First-principles data

monoclinic NiCoCu4Al6 (P2/m, no. 10) | SevenNet-l3i5 (machine-learned potential) | lowest optical phonon at the zone centre (negative if imaginary) -47.74 cm⁻¹
Ruddlesden-Popper distrontium titanate, external pressure of 15 GPa | DFT-PBE | lowest optical phonon at the zone centre (negative if imaginary) 138.6 cm⁻¹
tetragonal Li4SrSe2I2 (P4/mmm, no. 123) | DFT-PBEsol | lowest optical phonon at the zone centre (negative if imaginary) 22.62 cm⁻¹
tin(IV) sulfide (SnS2), atomically thin sheet | DFT-PBE | lowest optical phonon at the zone centre (negative if imaginary) 186.5 cm⁻¹
hexagonal K3Au3Bi2 (P-6m2, no. 187) | PET-OMat-S (machine-learned potential) | lowest optical phonon at the zone centre (negative if imaginary) -72.43 cm⁻¹
tetragonal indium(II) telluride (InTe) (I4/mcm, no. 140), +1% (001) biaxial strain | DFT (LDA) | lowest optical phonon at the zone centre (negative if imaginary) -36.78 cm⁻¹
aluminium nitride (AlN), atomically thin sheet | DFT-r2SCAN (remark: doubtful) | lowest optical phonon at the zone centre (negative if imaginary) 443.7 cm⁻¹
Ge7Sn (P3m1), -1.5% biaxial strain in the (0001) plane | GFN1-xTB (tight binding) | lowest optical phonon at the zone centre (negative if imaginary) 29.35 cm⁻¹